InGaZnO₄ with an amorphous structure, O atom (bonded to 1 In and 2 Ga; 2.38 Å from the defect) at interstitial H (charge -1; as H on metal; nearest metals Zn at 1.7 Å, Ga at 1.7 Å, Ga at 3.1 Å, In at 3.4 Å and In at 3.4 Å) / DFT (r2SCAN) (remark: such values missed their lab check; a learned potential made the glass; usually not the lowest form at this charge; includes a lasting rearrangement of the glass) / NQCC C_Q for ¹⁷O 5.77 MHz / quadrupolar asymmetry parameter ηQ 0.66